Q: What does DFT (PBE) give for Ti2SnNbSr4O12 (space group I4/mmm) (remark: doubtful: the cell and its end members may not have kept one structure)?
A: The energy of mixing from Sr2NbTiO6 and Sr2SnTiO6 in the P4/mmm structure is 7.648 meV/atom.